Gd5Au2Sb(001) slab (space group I4/mcm, tetragonal), terminated by a half layer of Sb, with 2 Gd beneath; r2SCAN; moment within spheres of topmost atoms (Gd): 7.29 μB